Calculated properties

* HfSnW [I4/mmm, #139]: DFT-r2SCAN near-Fermi-level density of states (DOS, window half-width ≈ 0.2 eV) 0.442 states/eV per atom
* AlCuGaRu [F-43m, #216], in the unit cell of RuPdGaAl: DFT (LDA) near-Fermi-level density of states (DOS, window half-width ≈ 0.2 eV) 0.444 states/eV per atom, average vF 6.427 10⁵ m/s
* A15 Cr3Si, -3% (111) biaxial strain, out-of-plane dimension fixed: r²SCAN+rVV10 near-Fermi-level density of states (DOS, window half-width ≈ 0.2 eV) 0.592 states/eV per atom, E(ε) − E(0) 44.29 meV per atom, half-trace of the in-plane stress tensor (compression negative) -22.74 GPa
* Mo2TaZr [Fm-3m, #225]: M06-SX near-Fermi-level density of states (DOS, window half-width ≈ 0.2 eV) 0.824 states/eV per atom, average vF 7.804 10⁵ m/s